Calculated properties

4H-SiC (space group P63mc), Cl on C's site next to a vacancy of Si, 4H polytype, charge +1, spin 1, on the hexagonal site of Si and the quasi-cubic site of C, about Cs symmetry, nucleus: C with 4 Si at 1.88 to 1.89 Å, 2.96 Å from the atom with the most spin, mean of 2 alike by hybrid DFT (HSE06) => smallest-magnitude principal value of the ¹³C hyperfine tensor 5.52 MHz, ¹³C hyperfine principal value A2 (intermediate in magnitude) 5.59 MHz, largest-magnitude principal value of the ¹³C hyperfine tensor 10.5 MHz, core-polarization contribution to the ¹³C isotropic hyperfine coupling constant -1.57 MHz